Formula	System	Functional	Remark	¹⁷O quadrupole coupling constant (C_Q) [MHz]
amorphous InGaZnO4 cooled from the melt at 270 K/ps	O atom (bonded to 1 In, 1 Ga and 1 Zn; to 1 In, 1 Ga and 2 Zn without the defect; 3.45 Å from the defect) at an O vacancy (charge 0; the missing O was bonded to 1 In, 1 Ga and 1 Zn; nearest metals Zn at 1.3 Å, Ga at 2.0 Å, In at 2.4 Å, Ga at 3.2 Å and Ga at 3.5 Å)	LAK on r²SCAN geometries	such values missed their lab check; a learned potential made the glass	-3.67